First-principles data

PBEsol on HSE06 geometries gives a Si-for-Hf substitution neighboring a Zr-for-Hf substitution (SiHf–ZrHf) in polar orthorhombic hafnium(IV) oxide [#29] (charge +1, spin 1/2, about C1 symmetry, nucleus: O with 1 Si at 1.78 Å, 1 Hf at 2.48 Å and 1 Zr at 2.71 Å, with the most spin) (remark: the electron may be partly the host's own) an isotropic ¹⁷O hyperfine coupling a of -30.1 MHz, an axial ¹⁷O hyperfine coupling b (A∥ = a + 2b) of -89.8 MHz, a quadrupole coupling eQVzz/h of ¹⁷O of -7.89 MHz and a net spin on the atom (in its Voronoi cell) of 0.584 electrons.

HSE06 hybrid DFT predicts that a C-for-Al substitution neighboring a Ga-for-Al substitution (CAl–GaAl) in alpha-aluminum(III) oxide (charge 0, spin 1/2, about C1 symmetry, nucleus: O with 1 C at 1.39 Å and 3 Al at 1.96 to 2.17 Å, 1.39 Å from the atom with the most spin) (remark: this charge is never the stable one) has an isotropic ¹⁷O hyperfine coupling a of -14.2 MHz, an axial ¹⁷O hyperfine coupling b (A∥ = a + 2b) of -13.7 MHz, a quadrupole coupling eQVzz/h of ¹⁷O of -9.04 MHz, a field-gradient asymmetry η of 0.23, a net spin on the atom (in its Voronoi cell) of 0.067 electrons and a net s spin on the atom (in its PAW sphere) of 0.002 electrons.